Crystal, Symmetry, Case, Method, B-As bond length (most elongated bond of this type) under a shear strain of 0% [Å], B-As bond length (most elongated bond of this type) under a shear strain of 1.4% [Å], B-As bond length (most elongated bond of this type) under a shear strain of 3.5% [Å], B-As bond length (most elongated bond of this type) under a shear strain of 7% [Å], B-As bond length (most elongated bond of this type) under a shear strain of 10.5% [Å], B-As bond length (most elongated bond of this type) under a shear strain of 14% [Å]
cubic boron arsenide, "F-43m, #216", fully relaxed (110)[001] shear deformation, r2SCAN, 2.072, 2.082, 2.097, 2.126, 2.160, 2.199